Simulation summary

With r2SCAN meta-GGA, we obtain for MnRuRhGe [F4̄3m] (ε_biax = -2% in the (001) plane) a density of states within about 0.2 eV of the Fermi energy of 0.524 states/eV per atom, an avg. Fermi velocity vF of 2.823 10⁵ m/s, a spin polarisation near the Fermi level of 88.50 %, a largest on-site spin moment of 3.546 μ_B, an elastic strain energy of 10.95 meV/atom and an average of the two in-plane principal stresses (tension taken as positive) of -6.351 GPa. Experiment gives Mn4N (Pm-3m) a magnetic anisotropy constant of 0.16 MJ/m³ (uniaxial Ku, epitaxial (100) film on MgO(001), c/a 0.99, pulsed laser deposition film). Experiment gives unstrained Mn4N (perovskite type, Pm-3m) an ordered moment of 3.85 μB (for Mn, Mn(e) site, antiparallel to Mn(f)). Calculations on Mn₄N [Pm3̄m] (ε_biax = +3% in the (110) plane) with DFT-LDA yield a density of states within about 0.2 eV of the Fermi energy of 0.980 states/eV per atom, a spin polarisation near the Fermi level of 55.92 %, a largest on-site spin moment of 2.819 μ_B, a MAE per atom (> 0 for easy axis) of -0.005 meV/atom, a MAE per unit volume (positive for easy-axis anisotropy) of -0.085 MJ/m³ and an orbital magnetic moment of the most magnetic element of 0.021 μ_B. Experimentally, unstrained Fe (γ (fcc), Fm-3m) has an ordered moment of 0.7 μB (for Fe, approximate, metastable γ-Fe at low temperature). With PBEsol+SOC, we obtain for Fe [Fm3̄m] (+1.2% [001]/[110] shear strain) a density of states within about 0.2 eV of the Fermi energy of 1.632 states/eV per atom, a largest on-site spin moment of 0.406 μ_B and a highest atom-resolved orbital moment mL in absolute value of 0.010 μ_B. Experiment gives MnPt3 (Cu3Au type, Pm-3m) an ordered moment of 3.6 μB (for Mn, 77 K, atomically ordered). With OFR2, we obtain for MnPt₃ [P4/mmm] (remark: not the ground state) a density of states within about 0.2 eV of the Fermi energy of 1.018 states/eV per atom, an avg. Fermi velocity vF of 4.161 10⁵ m/s, a spin polarisation near the Fermi level of 45.38 % and a largest on-site spin moment of 3.671 μ_B.